Computed values

Task: estimate the r²SCAN result for a Co_Pd center in palladium tin antimonide (Pd2Sn4Sb) (space group #166) (1 of 8 replaced).
Answer: cell parameter a 4.504 Å, unit cell dimension c 28.39 Å, avg. dopant–NN distance (8 neighbors) 2.704 Å and ΔV_atom/V_atom -1.540 %

Task: estimate the r²SCAN result for W2Ru2Cu3Ni (space group Fmmm).
Answer: density of states within about 0.4 eV of the Fermi energy 0.697 states/eV per atom, VRH shear modulus G 69.15 GPa, polycrystalline Young's modulus (Hill) 190.1 GPa, enthalpy of mixing ΔH_mix from the P4/mmm end members WRuNi2 and WRuCu2 8.250 meV atom⁻¹, Poisson's ratio (Hill) 0.374 and longitudinal wave speed c_L in a polycrystal 5.131 km s⁻¹

Q: What does HSE06 give for Ag5Au3Sn intermetallic (space group #44)?
A: The heat of formation is -0.06 eV per atom.

Task: estimate the r²SCAN result for purple plague (AuAl2) (space group Fm-3m) (remark: doubtful).
Answer: density of states within about 0.4 eV of the Fermi energy 0.323 states/eV per atom

Task: estimate the HSEsol+SOC result for the (11-20) surface of MgScAu2Si2 (space group P-6m2) (8.4 Å film).
Answer: calculated band gap 0.00 eV

Q: What does HSE06 give for Pb substituting for Al in MgV4AlC2 (space group P-6m2) (1 in 4)?
A: The substitutional energy is 1.66 eV.

Q: What does HSE06 give for Y2Mo2Ge2C (space group #12) (remark: doubtful: it includes the strain energy of another functional's geometry)?
A: The heat of formation is -0.65 eV per atom.

Q: What does HSE06 give for a sheet of PdTeI2?
A: The calculated largest eigenvalue gap in the neighborhood of the Fermi level is 0.767 eV and the calculated E_LUMO − E_HOMO is 0.767 eV.

Task: estimate the HSE06 result for Ga substituting for In (site 1 of 4) in a sheet of In4Se3S (25% Ga).
Answer: cell parameter a 3.931 Å, b 6.807 Å, thickness d from the bottommost to the topmost atom 5.205 Å, avg. dopant–NN distance (4 neighbors) 2.504 Å and relative change in area per atom -3.399 %

Q: What does r²SCAN give for the (010) surface of Au4Ag3 intermetallic (space group #71) (d_slab = 10.2 Å)?
A: The surface energy σ is 1.06 J m⁻².

Q: What does BEEF-vdW give for Pt2S3Te (space group P1)?
A: The density of states within about 0.4 eV of the Fermi energy is 0.210 states/eV per atom.

Q: What does r²SCAN give for the (100) surface of ZrCoBC (space group #129) (d_slab = 8.4 Å)?
A: The average nearest-neighbor distance is 1.823 Å, the film thickness (nucleus to nucleus) is 6.845 Å and the shortest interatomic distance is 1.491 Å.

Task: estimate the PBEsol result for palladium silver telluride (Pd3AgTe) (space group #11).
Answer: bulk modulus 136 GPa

Task: estimate the HSE06 result for a P_O center (site 3 of 6) in Bi2S3O12 (space group #15) (1 of 24 replaced).
Answer: cell parameter a 17.57 Å, b 6.952 Å, unit cell dimension c 8.697 Å, mean distance between the dopant and the closest atom 2.111 Å and ΔV_atom/V_atom 1.397 %

Task: estimate the r²SCAN result for H substituting for O (site 4 of 4) in NaFeSO4F (space group P-1) (1 in 16).
Answer: calculated largest eigenvalue gap in the neighborhood of the Fermi level 0.668 eV and calculated E_LUMO − E_HOMO 0.438 eV

Q: What does PBEsol give for the (100) surface of AuCuZn2 intermetallic (space group #59) (d_slab = 8.8 Å)?
A: The E_vac − E_F is 4.81 eV.

Q: What does PBEsol give for Ge substituting for As in In2PAs (space group P4/mmm) (1 in 8)?
A: The substitutional energy is 0.56 eV.

Task: estimate the HSE06 result for S substituting for O (site 4 of 4) in BaPbZr2O6 (space group Cm) (1 in 18).
Answer: calculated largest eigenvalue gap in the neighborhood of the Fermi level 4.489 eV and calculated E_LUMO − E_HOMO 4.489 eV

Q: What does r²SCAN give for a neutral V_U center in uranium oxytelluride (space group #129) (simulation box of 24 atoms) (remark: doubtful)?
A: The spin polarisation in the vicinity of the Fermi level is 73.02 %.

Q: What does rVV10 give for S substituting for Se (site 2 of 4) in TaWSe2Te2 (space group P3m1) (1 in 12)?
A: The density of states within about 0.4 eV of the Fermi energy is 0.446 states/eV per atom.

Q: What does PBEsol give for a (100) film of SrAuP (about 8 Å thick (on the ordered crystal's own axes))?
A: The cell parameter a is 4.271 Å, the b is 14.78 Å, the average nearest-neighbor distance is 2.616 Å and the thickness d from the bottommost to the topmost atom is 6.531 Å.

Task: estimate the PBEsol result for BaZnSn2 intermetallic (space group #15) (remark: doubtful).
Answer: density of states within about 0.4 eV of the Fermi energy 0.291 states/eV per atom

Q: What does rev-vdW-DF2 give for a sheet of CdCl2-type cobalt chloride (3-layer)?
A: The electron affinity (EA) is 6.29 eV.

Task: estimate the r²SCAN result for the (010) surface of Ti3Se (space group Cmcm) (14.1 Å film).
Answer: E_vac − E_F 3.81 eV

Q: What does LDA give for a neutral Li_i center in potassium strontium tin chloride (K2SrSnCl6) (space group #146) (30-atom supercell, referenced to the pure elements) (remark: doubtful: it includes the strain energy of another functional's geometry)?
A: The E_f is -0.17 eV.

Task: estimate the vdW-DF3-opt2 result for the (101) surface of Ti3Nb2Ru5 intermetallic (space group #123) (d_slab = 9.0 Å).
Answer: calculated band gap 0.00 eV

Q: What does BEEF-vdW give for a Ba_La center in rubidium lanthanum osmium oxide (Rb2LaOsO6) (space group #225) (1 of 4 replaced)?
A: The density of states within about 0.4 eV of the Fermi energy is 0.470 states/eV per atom.

Q: What does r²SCAN give for ordered Si0.5Ge0.5 (space group #115)?
A: The calculated largest eigenvalue gap in the neighborhood of the Fermi level is 0.589 eV and the calculated E_LUMO − E_HOMO is 0.589 eV.
Measurements on Si0.5Ge0.5 (alloy, amorphous) find an optical gap of 1.43 eV (film, hydrogenated a-Si,Ge:H, about 50 at.% Ge, magnetron sputtered, Tauc plot).

Q: What does SevenNet-0 (machine-learned potential) give for a neutral Pt_Y center in Y2PtPd5 intermetallic (space group #55) (32-atom supercell, referenced to the pure elements)?
A: The E_f is 3.41 eV.

Q: What does r2SCAN+rVV10 give for a W_Nb center in half-Heusler NbCoGe (1 of 8 replaced) (remark: doubtful: the moment doesn't fit the electron count, so bands are partly filled on this k-mesh)?
A: The M_tot per cell is 0.536 μB and the maximum atom-resolved spin moment is 0.074 μB.

Task: estimate the HSE06 result for substitutional Re on the Sn site in Au5 Sn1 (space group R32) (1/4 substitution) (remark: doubtful).
Answer: substitutional energy 3.44 eV

Q: What does r²SCAN give for a Sb_Cd center in lithium cadmium borate (space group #174) (1 of 6 replaced)?
A: The cell parameter a is 8.356 Å, the unit cell dimension c is 3.299 Å and the ΔV_atom/V_atom is 2.401 %.